{"formula": "substitutional P on Mo sites at the MoSi2(110)/TaN(0001) interface (tetragonal MoSi2, N-terminated WC-type TaN)", "case": "substituting on the most open Mo site, one solute atom per 0.71 nm², matched at 4:9 surface cells, rotated by 0.1°, TaN strained by 2.8% and 2.5%", "xc": "r2SCAN", "remark": "not checked against measurements; an idealized interface, with no sites tried inside the TaN; the solute relaxes over 1 Å off that site", "segregation energy from a substitutional site in bulk MoSi2 (negative if bound) [eV]": -3.99}
{"formula": "Cu substituting for Si at the (211) twin boundary in C11b MoSi2", "case": "substituting on the most open Si site, one solute atom per 0.85 nm²", "xc": "r2SCAN", "remark": "not checked against measurements", "segregation energy from a substitutional site in bulk MoSi2 (negative if bound) [eV]": -0.71}
{"formula": "Mn substituting for Si at the coincidence interface of tetragonal MoSi2(110) with Ti-terminated TiN(111)", "case": "substituting for Si 3.4 Å from the interface plane, one solute atom per 0.71 nm², matched at 4:9 surface cells, rotated by 0.1°, TiN strained by 0.9% and 0.6%", "xc": "r2SCAN", "remark": "not checked against measurements; an idealized interface, with no sites tried inside the TiN", "segregation energy from a substitutional site in bulk MoSi2 (negative if bound) [eV]": 0.07}
{"formula": "substitutional B on an Si site at the coincidence interface between tetragonal MoSi2(110) and Ti(0001)", "case": "substituting on the most open Si site, one solute atom per 0.71 nm², matched at 4:9 surface cells, rotated by 0.1°, Ti strained by 2.8% and 2.5%", "xc": "r2SCAN", "remark": "not checked against measurements; an idealized interface, with no sites tried inside the Ti; a lower structure may exist; a lower, rearranged form isn't counted", "segregation energy from a substitutional site in bulk MoSi2 (negative if bound) [eV]": -0.09}
{"formula": "substitutional Sb on a Si site at the tetragonal MoSi2(110)/bcc Ta(110) coincidence interface", "case": "substituting on the most compressed Si site, one solute atom per 1.06 nm², matched at 3:7 surface cells, rotated by 24.7°, Ta strained by 1.4% and -3.1%", "xc": "r2SCAN", "remark": "not checked against measurements; an idealized interface, with no sites tried inside the Ta", "segregation energy from a substitutional site in bulk MoSi2 (negative if bound) [eV]": -0.13}
{"formula": "Si on the Mo site at the tetragonal MoSi2(110)/O-terminated α-quartz SiO2(0001) coincidence interface", "case": "substituting on the most open Mo site, one antisite atom per 1.59 nm², matched at 9:7 surface cells, rotated by 19°, SiO2 strained by 4.4% and 4%", "xc": "r2SCAN", "remark": "not checked against measurements; an idealized interface, with no sites tried inside the SiO2; the partner has distorted", "segregation energy from a substitutional site in bulk MoSi2 (negative if bound) [eV]": -4.60}
{"formula": "Cu-substituted Mo site at the tetragonal MoSi2(110)–β-Si3N4(0001) coincidence-lattice interface", "case": "substituting for Mo 1.1 Å from the interface plane, one solute atom per 0.53 nm², matched at 3:1 surface cells, rotated by 29.9°, Si3N4 strained by 3.1% and 2.8%", "xc": "r2SCAN", "remark": "not checked against measurements; an idealized interface, with no sites tried inside the Si3N4", "segregation energy from a substitutional site in bulk MoSi2 (negative if bound) [eV]": -3.50}